Formula	Space group	Case	Theory	Remark	E_form [eV]
K2FeC4O4	Fddd	neutral interstitial carbon, vs. pure elements, 44 atoms/cell	LDA	doubtful: it includes the strain energy of another functional's geometry	2.40
Hf2TiGe2	P4/mbm	neutral nitrogen interstitial defect, vs. pure elements, 30 atoms/cell	r²SCAN+SOC	doubtful: it includes the strain energy of another functional's geometry	-3.16
La10In3Sb3	P-62m	neutral In interstitial, 32-atom cell, from the pure elements	HSE06	doubtful: it includes the strain energy of another functional's geometry	-0.84
TiSn3S5Se3	P1	neutral missing sulfur atom (site 5 of 5), vs. pure elements, 24 atoms/cell	HSE06+D3(BJ)	doubtful: it includes the strain energy of another functional's geometry	1.85
YNiP	P63/mmc	neutral nickel-on-yttrium antisite (site 1 of 2), vs. pure elements, 36 atoms/cell	LDA	doubtful: it includes the strain energy of another functional's geometry	4.55
Ti3VC3	Cmcm	neutral missing carbon atom (site 1 of 2), vs. pure elements, 28 atoms/cell	r²SCAN+D3(BJ)	-	2.55
Y6As3TeS2	C2/m	neutral S vacancy, 36-atom cell, from the pure elements	r²SCAN+SOC	doubtful: it includes the strain energy of another functional's geometry	4.94
SnSSe	P63mc	neutral missing selenium atom, vs. pure elements, 24 atoms/cell	rVV10	-	1.02
CaH4SeO6	C2/c	neutral missing oxygen atom (next to 2 H), vs. pure elements, 24 atoms/cell	WC	doubtful: it includes the strain energy of another functional's geometry	3.55
Y2NiAl4Si2	I4/mmm	neutral missing yttrium atom, vs. pure elements, 36 atoms/cell	PBEsol	doubtful: it relaxed to a cell whose proportions differ from the given one's by over 8%	3.18
BaInVF6	P3m1	neutral interstitial vanadium, vs. pure elements, 27 atoms/cell	r²SCAN+D3(BJ)-ATM	-	0.54
Ti4TaRu3Cu2	Cm	neutral tantalum-on-titanium antisite (site 4 of 4), vs. pure elements, 30 atoms/cell	PBEsol	-	0.75
Ca6Au5Cu	C2/m	neutral copper-on-gold antisite (site 3 of 3), vs. pure elements, 36 atoms/cell	SevenNet-l3i5 (machine-learned potential)	-	1.44
D03 Mn3Si	-	neutral missing silicon atom, 32-atom simulation cell, Mn-rich chemical potentials	LDA	doubtful: it includes the strain energy of another functional's geometry	4.46
UPb2TeO8	P21/c	neutral tellurium-on-lead antisite, vs. pure elements, 24 atoms/cell	r2SCAN	-	2.84
YCo3Ga2	P6/mmm	neutral interstitial gallium, vs. pure elements, 36 atoms/cell	SevenNet-l3i5 (machine-learned potential)	-	0.96
ZrTi4VN6	P1	neutral missing titanium atom (site 4 of 4), vs. pure elements, 36 atoms/cell	HSE06	doubtful: it includes the strain energy of another functional's geometry	2.26
Cd2HgS3	P63mc	neutral missing cadmium atom (site 2 of 2), vs. pure elements, 36 atoms/cell	HSE06	doubtful: it includes the strain energy of another functional's geometry	5.07
Ru6GeSi5	Pmmm	neutral missing ruthenium atom (14-fold site), vs. pure elements, 24 atoms/cell	TPSS	doubtful: it includes the strain energy of another functional's geometry	2.46
Sc3C	R-3m	neutral Sc vacancy (3-fold site), 36-atom cell, Sc-rich	SevenNet-0 (machine-learned potential)	-	3.58
Rb2CdPb	Cmcm	neutral missing rubidium atom, vs. pure elements, 32 atoms/cell	LDA	doubtful: it includes the strain energy of another functional's geometry	1.25
NbTi5Si6	Immm	neutral Nb-on-Ti antisite (site 1 of 3), 24-atom cell, from the pure elements	r2SCAN	-	0.30
CeRu4P12	Im-3	neutral missing ruthenium atom, vs. pure elements, 34 atoms/cell	HSE06	doubtful: it includes the strain energy of another functional's geometry	6.73
Ga5Al2P4Sb3	Cm	neutral missing phosphorus atom (site 4 of 4), vs. pure elements, 42 atoms/cell	r2SCAN	doubtful	3.17